Simulation summary

When wurtzite AlN in which Mg replaces 18.8% of the cations and 6.25% of the N sites are left vacant for charge compensation (zero stress, one Al39Mg9N45 SQS supercell, coherent switching path through the planar layered-hexagonal structure) is calculated with r2SCAN+rVV10 (remark: this method missed its lab check; real films switch at far lower fields), the intrinsic coercive field from the path's steepest slope (forward) is 17.5 MV/cm and the intrinsic coercive field from the path's steepest slope (backward) is 17.9 MV/cm.
We ran DFT-PBEsol on Be-Ti codoped zincblende GaN with 12.5% and 12.5% of the cations replaced, respectively (zero stress, one Ga36Be6Ti6N48 special quasirandom structure (SQS)) (remark: the same calculation in HSE06 missed its lab check) and found that its calculated band gap (counting any defect levels) is 2.1 eV.
When an Hf atom inserted into amorphous Ru72B28 (seeded in the largest open-volume sites and relaxed, site-averaged) is calculated with RPBE on r2SCAN geometries (remark: not checked against measurements; a learned potential made the glass), the solution energy (against bulk Hf) is -0.60 eV and the solution energy at the easiest hop's saddle (against bulk Hf) is 1.25 eV.
We ran rev-vdW-DF2 on the band of the O-H stretch of hydrogen-bonded OH bonded to Si (one mode per cell) at the reacting site before the step O-HfCl3* + H2Se → O-HfCl2(SeH)* + HCl (earlier: HfCl4 binds at O-H and loses Cl as HCl) on α-cristobalite SiO2(101) with 4.9 single silanols per nm² (1.6 nm² cell) (remark: not checked against measurements) and found that its infrared intensity (per cell, field normal to the surface) is 120 km/mol.
We ran r2SCAN+rVV10 on rev-vdW-DF2 geometries on an ordered monolayer of the sulfonic acid C4H10O3S (R-SO3H → RSO3* + H*, R = butyl, H* on a surface anion) on bare RuO2(110) surface (Γ = 3.4 molecules nm⁻², 2/cell) (remark: not checked against measurements; r2SCAN+rVV10's magnetism here may be an artefact) and found that its work function of the uncoated surface is 5.62 eV.
We ran transition-state theory with Eckart tunneling on ωB97M-V//ωB97X-D3(BJ) on gas-phase abstraction from Ti(CH3)Cl3 by CH3 to form Ti(CH2)Cl3 and CH4 (remark: not checked against measurements) and found that its log10 of the rate constant in cm³ molecule⁻¹ s⁻¹ (100 °C, high-pressure limit) is -17.5, its log10 of the rate constant in cm³ molecule⁻¹ s⁻¹ (200 °C, high-pressure limit) is -16.7, its log10 of the rate constant in cm³ molecule⁻¹ s⁻¹ (300 °C, high-pressure limit) is -16.1 and its log10 of the rate constant in cm³ molecule⁻¹ s⁻¹ (400 °C, high-pressure limit) is -15.6.
When a vacancy on the Si site near the SiO2-on-4H-SiC(11-20) interface (4-fold C-coordinated site in 4H-SiC, 6.8 Å away from interface 1) is calculated with hybrid DFT (HSE06) (remark: one site in one model; the defect moves or rebonds away from this site), the net spin moment (charge state 0) is 2 μB, the shortest distance across the vacancy, C-C (charge state 0) is 1.56 Å and the largest Hirshfeld spin of one atom, on C (charge state 0) is 0.48 μB.
When P on Si's site next to Sc on Si's site in 4H-SiC (P63mc) (4H polytype, charge +1, spin 1/2, on the quasi-cubic site of Si and the quasi-cubic site of Si, about C1 symmetry, nucleus: Si with 4 C at 1.87 to 1.88 Å, 1.87 Å from the atom with the most spin) is calculated with hybrid DFT (HSE06) (remark: the isotropic part lacks core polarization), the principal ²⁹Si hyperfine value (smallest in size) is 25.3 MHz, the principal ²⁹Si hyperfine value (middle in size) is 26.6 MHz and the principal ²⁹Si hyperfine value (largest in size) is 27.9 MHz.
When an In atom (bonded to 4 O and 1 H; to 5 O without the defect; 2.02 Å from the defect) at an O vacancy holding one H (charge +1; as H on metal; the missing O was bonded to 4 In; nearest metals In at 2.1 Å, In at 2.1 Å, In at 2.5 Å, In at 2.9 Å and Zn at 3.7 Å) in non-crystalline In–Ga–Zn oxide with [In]:[Ga]:[Zn] = 10:1:1 is calculated with DFT (r2SCAN) (remark: such values missed their lab check, which had only other elements; a learned potential made the glass), the quadrupole coupling C_Q of ¹¹⁵In is 397 MHz and the field-gradient asymmetry η is 0.24.
We ran hybrid DFT (HSE06) on a substitutional Se impurity next to a substitutional Sn impurity in Si-I (net magnetization 1 μB (q = +1), 0 μB (q = 0)) and found that its transition level above valence band (+1/0) is 0.95 eV and its transition level below conduction band (+1/0) is 0.19 eV.
We ran r2SCAN with half a core hole on an O atom (neighbours Ga at 1.84 Å (which has 4 O), Zn at 1.92 Å (4 O), In at 2.07 Å (5 O)) in amorphous InGaZnO4 of low density (5.53 g/cm³) (defect-free, quenched sample 8, 1 eV broadening, energy scale calibrated to ZnO's measured peak) (remark: not checked against measurements; a learned potential made the glass) and found that its peak cross-section of the O K-edge absorption (1st of 2 peaks) is 1.45 Mb and its peak cross-section of the O K-edge absorption (2nd of 2 peaks) is 1.12 Mb.
We ran DFT (r2SCAN) on polar orthorhombic (Pca21) HfO2 with Y on 6.25% of the cation sites and compensating vacancies on 1.56% of the O sites (biaxially strained (-1%) (111) film, single Hf30Y2O63 SQS, coherent polarization reversal, O-crossing path through Pbcm (cation planes traversed)) (remark: not checked against measurements) and found that its switching barrier is 170.7 meV per formula unit, its energy of the reversed state relative to the start, with the dopants left in place is 6.2 meV per formula unit and its spontaneous polarization (half the charge switched along c) is 67.7 μC/cm².